Simulation summary

r²SCAN run on cadmium sulfide [Cm], P_S defect (site 4 of 6), site fraction 1/24 finished: lattice parameter a = 7.187 angstrom, unit-cell parameter b = 4.150 angstrom, lattice parameter c = 20.58 angstrom, average distance from the dopant site to its 4 nearest neighbors = 2.525 angstrom, per-atom volume change ΔV/V_0 = 0.056 %
HSE run on AlGaLa [P63/mmc], Ge_Ga defect, site fraction 1/8 finished: substitution energy E_sub = -0.47 eV
GGA-PBEsol run on ZnCd2Se3 [Imm2], (010) face, film 12.6 angstroms in thickness finished: E_vac − E_VBM = 5.60 eV
MACE-MPA-0 (machine-learned potential) run on Ga2In3P2As3 [Cm], Se_P defect (next to 2 Ga and 2 In), site fraction 1/6 finished: substitution energy E_sub = -0.23 eV
GGA-PBEsol run on Ni2AgAl3 [P3m1], (11-20) surface, 8.3 Å film finished: surface formation energy = 1.51 J/m²
rVV10 run on Sb2Se2Te [R-3m] finished: calculated ε(lowest unoccupied) − ε(highest occupied) = 0.137 eV
GGA-PBEsol run on NbTa2Sc3C6, (010) thin film, t_film ≈ 14 Å, surface ∥ parent {11-20}_hex, Zr replacing the outermost Sc finished: electronic DOS in a window of about ±0.2 eV centered on the Fermi energy = 0.295 states/eV per atom
GGA-PBEsol run on AgCu2GaS4 [Pmn21] finished: enthalpy of formation = -0.35 eV per atom
HSE run on SnZn2SiAs4 [I-4], Cu_Zn defect (site 1 of 2), site fraction 1/8 (remark: doubtful: it includes the strain energy of another functional's geometry) finished: substitution energy E_sub = 1.24 eV
AM05 run on ZnLaSi [I41md], (110) face, film 7.5 angstroms in thickness (remark: doubtful: it includes the strain energy of another functional's geometry) finished: surface formation energy = 1.31 J/m²
PET-OMat-S (machine-learned potential) run on Ga2CoFe4 [R-3m] finished: mean atomic volume = 11.9 Å³/atom
vdW-DF-C09 run on Ni2LaBaAs2 [P-3m1], (11-20) face, film 4.1 angstroms in thickness (remark: doubtful: it includes the strain energy of another functional's geometry) finished: surface formation energy = 1.30 J/m²
GGA-PBEsol run on SnSrS3 [R-3], (11-20) face, film 13.6 angstroms in thickness finished: E_vac − E_CBM = 4.58 eV
HSE run on Cs3IrF6 [C2/m], (010) surface, 12.8 Å film finished: calculated electronic band gap = 3.44 eV
r2SCAN+D3(BJ)-ATM run on ZnPtSc [Cmcm], neutral B_i defect, 36-atom host supercell, chemical potentials taken from the elemental phases finished: formation enthalpy = 1.52 eV
HSE12 run on SrBiO2Br [P21/m], (010) surface, 8.5 Å film finished: calculated electronic band gap = 4.61 eV
r²SCAN run on Sn3AlIr4La2 [P-4m2], neutral Vac_La defect, 30-atom host supercell, chemical potentials taken from the elemental phases finished: formation enthalpy = 4.43 eV
GGA-PBEsol run on Bi2SeO6 [Ccce], (110) face, film 10.7 angstroms in thickness finished: E_vac − E_VBM = 6.60 eV
HSEsol run on Bi2SnZn [I-42d], Pb_Sn defect, site fraction 1/8 finished: electronic DOS in a window of about ±0.4 eV centered on the Fermi energy = 0.090 states/eV per atom
TM run on RuCaBN [P4/nmm], Ir_Ru defect, with 12.5% iridium finished: electronic DOS in a window of about ±0.4 eV centered on the Fermi energy = 0.489 states/eV per atom
DD-r2SCANH run on Ca2Al2O5 [Ima2], Nb substituting for Ca, 1 in 8 finished: calculated ε(lowest unoccupied) − ε(highest occupied) = 3.604 eV, total spin magnetic moment of the cell = 3 μ_B, highest spin magnetic moment among all atomic sites = 2.157 μ_B
GGA-PBEsol run on strontium stannate [Imma], vanadium incorporated on the Sn sublattice, site fraction 1/6 finished: total spin magnetic moment of the cell = 1 μ_B, highest spin magnetic moment among all atomic sites = 0.814 μ_B
r2SCAN+SOC run on Ru3Nb2Ti [P-3m1], (11-20) face, film 6.6 angstroms in thickness finished: workfunction = 4.57 eV
HSE run on ZnAuMg6 [I4/mmm], (100) face, film 11.4 angstroms in thickness finished: calculated electronic band gap = 0.00 eV